DFT results

Q: What does r2SCAN give for Si$_{C}$–S$_{C}$ in 4H-SiC (4H, q = 0, C site with 4 Si at 1.88–1.90 Å and C site with 4 Si at 1.89 Å) (remark: such values missed their lab check)?
A: The C 1s initial-state CLS (binding-energy scale, perfect-crystal reference) of one atom at a distance of 3.4 Å from the defect centre is -0.01 eV, the C 1s initial-state CLS (binding-energy scale, perfect-crystal reference) of one atom at a distance of 3.5 Å from the defect centre is 0.35 eV, the C 1s initial-state CLS (binding-energy scale, perfect-crystal reference) of one atom at a distance of 3.9 Å from the defect centre is 0.35 eV, the C 1s binding energy shift from the defect-free crystal in the initial-state approximation, for one atom 4.1 Å from the defect centre (lower value of 2 site types at this distance) is -0.03 eV, the C 1s BE shift vs. defect-free bulk in the initial-state approximation (single atom 4.1 Å from the defect centre, higher-valued of 2 environments at this distance) is 0.32 eV and the C 1s binding energy shift from the defect-free crystal in the initial-state approximation, for one atom 4.5 Å from the defect centre (lower value of 2 site types at this distance) is -0.11 eV.

Q: What does r2SCAN give for Be$_{C}$–As$_{C}$ in cubic diamond (C) (q = +1) (remark: such values missed their lab check; one k-point can split like atoms by about 0.3 eV)?
A: The ΔE$_{B}$(C 1s) relative to the perfect crystal (initial state, mean of 3 atoms 1.7 Å from the defect centre) is 0.19 eV, the ΔE$_{B}$(C 1s) relative to the perfect crystal (initial state, mean of 3 atoms 2.5 Å from the defect centre) is 0.51 eV, the ΔE$_{B}$(C 1s) relative to the perfect crystal (initial state, mean of 3 atoms 2.7 Å from the defect centre) is 1.47 eV, the ΔE$_{B}$(C 1s) relative to the perfect crystal (initial state, mean of 2 atoms 2.9 Å from the defect centre) is 0.73 eV, the ΔE$_{B}$(C 1s) relative to the perfect crystal (initial state, mean of 3 atoms 3.1 Å from the defect centre) is 1.13 eV and the ΔE$_{B}$(C 1s) relative to the perfect crystal (initial state, mean of 2 atoms 3.7 Å from the defect centre) is 0.89 eV.